Calculated properties

At the MS-B86bl level, Si substituting for C in Ta2CN (space group P-6m2) (1 in 8) (remark: doubtful: it includes the strain energy of another functional's geometry) shows a ΔE_sub of 3.4 eV.
According to HSE06, a sheet of Hf2SiAsTe2 (remark: doubtful) has a mean density of states in a window of roughly ±0.4 eV centred on EF of 0.206 states/eV per atom.
According to PET-OMat-S (machine-learned potential), a neutral Ca vacancy (next to 12 Al and 4 Ca) in ordered Ba0.25Ca0.75Al2 (space group P3m1) (36-atom host supercell, chemical potentials taken from the elemental phases) has a defect formation energy of 2.0 eV.
At the HSE06 level, a neutral Cl vacancy (site 2 of 3) in WCl4 (space group C2/m) (40-atom cell, Cl-rich) (remark: doubtful: it includes the strain energy of another functional's geometry) shows a defect formation energy of 2.8 eV.
At the r2SCAN-L level, a sheet of Pd3NiSe8 (space group C2/m) (1L) shows an ionization energy of 5.4 eV.
At the HSE06 level, Ca incorporated on the Ba sublattice in rhombohedral BaTiO3 (space group R3m) (1 out of 9) shows a ΔE_sub of 0.2 eV.
According to r2SCAN, a neutral Pd vacancy (site 3 of 4) in Ca2Pd9Bi (space group P4/mmm) (24-atom cell) has a mean density of states in a window of roughly ±0.4 eV centred on EF of 0.499 states/eV per atom.
According to PBEsol, ordered Cd0.8Zn0.2Se0.8Te0.2 (space group C2) has a conduction-band effective mass of 0.05 m0.